In3PtY4, slab model of the (110) surface, about 10 Å thick (on the ordered crystal's own axes), with La for the outermost Y by PBEsol => density of states N(E) averaged over approximately EF ± 0.2 eV 0.772 states/eV per atom
Ca2FeMoO6 (space group P21/c), (010) surface, 8.3 Å film by r2SCAN (remark: doubtful) => density of states N(E) averaged over approximately EF ± 0.2 eV 0.199 states/eV per atom, degree of spin polarisation around EF -100 %, maximum spin magnetic moment on a single atom 3.556 Bohr magnetons